First-principles data

formula, symmetry, method, remark, total magnetic moment per atom [Bohr magnetons per atom]
LiVO3, "R-3, no. 148", r2SCAN+U, -, 0.00
Ag2ScInS4, I-4, r2SCAN+rVV10, -, 0.00
Zn3Be8GeTe12, "P1, no. 1", r2SCANh, -, 0.00
MnTi2O6, "Pbcn, no. 60", r²SCAN, the magnetic order is undecided, 0.33
Lu2Sc2Si2C, "I4/mmm, no. 139", r²SCAN, -, 0.00
Sc4Cr5Re2O28, "P1, no. 1", r2SCAN+rVV10, -, 0.00
Ca3SiO4(O2), "C2/c, no. 15", r2SCAN+rVV10, -, 0.00
Ti9Nb9Zn17Ga37, "Immm, no. 71", r²SCAN, -, 0.00
Ti2TaAu2B4, P21/m, r²SCAN, -, 0.00
Nb4VS4, C2/m, GGA-PBEsol, -, 0.00
Ba16CuHf3O24, "P-1, no. 2", r2SCAN0, the magnetic order is undecided, 0.02
CeTi2O6, C2/m, r2SCAN+rVV10, -, 0.00